Calculated properties

## Co2AlSi [Fm-3m], spins ferromagnetic
LDA results
theoretical E_g: 0.00 eV